| Compound | Symmetry | Case | Method | Result | experimental value |
|---|---|---|---|---|---|
| CrCo3 | Pmmm | - | PBEsol+DMFT | largest lasting moment of a d shell in the paramagnet 0.546 μB; largest instantaneous moment of a d shell 2.050 μB; mass enhancement of the quasiparticles 1.671 | - |
| NaCrSe2 | P-3m1 | at 3 GPa | DSH | largest spin moment on one atom 3.149 μB | NaCrSe2 (R-3m) at ambient pressure: ordered moment = 2.3 μB (for Cr, neutron diffraction) |